Calculated properties

1. MnCo2Ga4 (P4/mmm), (101) surface: r2SCAN work function 4.28 eV
2. HfW$_7$ (P4/mmm, No. 123), (112) face: r2SCAN work function 4.74 eV
3. B$_2$Cr$_2$Si (Cmmm, No. 65), (061) face, no spin: r2SCAN work function 4.66 eV
4. La3Mg7In4 (Immm), (123) surface: r²SCAN+rVV10 work function 3.77 eV
5. La$_3$OSb$_2$ (Pnma, No. 62), (111) face: r²SCAN+rVV10 work function 2.78 eV
6. La5Hg2 (C2/c), (110) surface: r2SCAN work function 2.85 eV
7. Nb3B4 (Immm), (001) surface: r2SCAN work function 3.94 eV [lab value: Nb3B4 (Immm): work function 3.89 eV (298 K)]
8. antiperovskite CTlY$_3$ (Pm-3m, No. 221), (210) face: r2SCAN work function 2.98 eV